formula, symmetry, system, functional, remark, result
Zr6CN5, C2/m, -, PBEsol, -, density of states within about 0.4 eV of the Fermi level 0.292 states/eV per atom
InGaAlAs3 (100) surface, Imm2, film thickness 8.2 Å, PBE+rVV10L, doubtful: it includes the strain energy of another functional's geometry, surface energy 0.69 J/m²